{"compound": "strontium iridium oxide SrIr2O6", "space_group": "P-31m", "method": "SevenNet-0 (machine-learned potential)", "polycrystalline shear modulus in the Voigt-Reuss-Hill approximation [GPa]": 25.16, "Hill-averaged Young's modulus [GPa]": 68.54, "elastic modulus C11 [GPa]": 149.2, "elastic modulus C12 [GPa]": 104.6, "elastic modulus C13 [GPa]": 64.01, "elastic modulus C33 [GPa]": 74.11}